Computed values

Within LDA, Hf$_3$O$_8$Zr (#221) is found to have a calculated E$_{gap}$ of 3.26 eV.

In experiments on unstrained GaAs (cubic, F-43m), the band gap is 1.4 eV (298 K). Within PBEsol, zinc-blende GaAs (F-43m) (+4.5% uniaxial strain along [110], other dimensions held) is found to have a calculated E$_{gap}$ of 0.00 eV.